{"compound": "dissociation of adsorbed RuO3 into adsorbed RuO2 and O on C-precovered Ru(0001) (3.9 C atoms per nm²)", "system": "slab area 1.02 × 10⁻¹⁴ cm² per cell", "method": "RPBE//rev-vdW-DF2", "remark": "the layer rearranges into a higher form than its reference, and a lower one may exist; an adsorbed state may be short-lived; the search may have missed a lower arrangement of the layer; the top lies below the separated reactants or products", "activation energy from the adsorbed reactant [eV]": -0.06}